Simulation summary

crystal  system  functional  remark  maximum guest harmonic frequency in the frozen-host approximation [cm-1]  guest harm. vib. freq. (2nd highest, glass fixed) [cm-1]  3rd highest harmonic frequency from the guest-only partial Hessian [cm-1]  4th highest harmonic frequency from the guest-only partial Hessian [cm-1]  5th highest harmonic frequency from the guest-only partial Hessian [cm-1]  6th highest harmonic frequency from the guest-only partial Hessian [cm-1]
amorphous TiO2  one H2O molecule, at one cell's lowest site, centred 1.9 Å from the nearest atom of the undisturbed glass, closest contact H to O 1.45 Å, at rest  r2SCAN+rVV10  a learned potential made the glass; for the intact gas, which may also react with the glass  3020  2710  1610  1040  950  760